{"formula": "rock-salt BaTe", "sg": "Fm-3m", "case": "+1.5% biaxial strain in the (110) plane", "xc": "rev-vdW-DF2", "strain energy per atom [meV atom⁻¹]": 3.472, "half-trace of the in-plane stress tensor (compression negative) [GPa]": 0.827}
{"formula": "zincblende boron phosphide", "case": "+2% uniaxial deformation along [110], cell otherwise fixed", "xc": "GGA-PBEsol", "strain energy per atom [meV atom⁻¹]": 5.513, "σ (uniaxial, tension positive) [GPa]": 7.565}
{"formula": "InAl3PAs3", "sg": "Pmm2", "case": "-3% uniaxial strain along [010]", "xc": "PET-MAD-S 1.6 (machine-learned potential)", "strain energy per atom [meV atom⁻¹]": 6.849, "σ (uniaxial, tension positive) [GPa]": -3.147}
{"formula": "K2GeBr4", "sg": "C2/m", "case": "(001) plane strained biaxially by -0.5%", "xc": "r²SCAN", "strain energy per atom [meV atom⁻¹]": 0.161, "half-trace of the in-plane stress tensor (compression negative) [GPa]": -0.160}
{"formula": "Ga4Al2P3As3", "sg": "P-4m2", "case": "+3% uniaxial strain along [100]", "xc": "PET-OMat-S (machine-learned potential)", "strain energy per atom [meV atom⁻¹]": 6.569, "σ (uniaxial, tension positive) [GPa]": 3.125}
{"formula": "Ge2As2Te5", "sg": "P-3m1", "case": "-1.5% strain applied along the [11-20] axis", "xc": "rVV10", "strain energy per atom [meV atom⁻¹]": 1.373, "σ (uniaxial, tension positive) [GPa]": -1.014}
{"formula": "gallium monoxide", "sg": "Immm", "case": "(001) plane strained biaxially by +1.5%", "xc": "r²SCAN", "strain energy per atom [meV atom⁻¹]": 4.926, "half-trace of the in-plane stress tensor (compression negative) [GPa]": 3.858}
{"formula": "Na2LiRhCl6", "sg": "R3", "case": "-0.8% strain applied along the [0001] axis", "xc": "MACE-MPA-0 (machine-learned potential)", "strain energy per atom [meV atom⁻¹]": 0.140, "σ (uniaxial, tension positive) [GPa]": -0.224}
{"formula": "Ca2Cd3Se4Te", "sg": "Cm", "case": "+2.25% uniaxial deformation along [100], cell otherwise fixed", "xc": "optB88-vdW", "strain energy per atom [meV atom⁻¹]": 3.572, "σ (uniaxial, tension positive) [GPa]": 1.864}
{"formula": "antifluorite distrontium silicide", "case": "(001) plane strained biaxially by -1.6%", "xc": "r²SCAN", "strain energy per atom [meV atom⁻¹]": 4.944, "half-trace of the in-plane stress tensor (compression negative) [GPa]": -1.300}
{"formula": "cinnabar-type cadmium telluride", "case": "(10-10) plane strained biaxially by +1.2%", "xc": "r²SCAN", "strain energy per atom [meV atom⁻¹]": 1.772, "half-trace of the in-plane stress tensor (compression negative) [GPa]": 0.853}
{"formula": "zinc silicon nitride", "sg": "I-42d", "case": "(001) plane strained biaxially by -0.5%", "xc": "PET-OMAD-S (machine-learned potential)", "strain energy per atom [meV atom⁻¹]": 0.429, "half-trace of the in-plane stress tensor (compression negative) [GPa]": -1.344}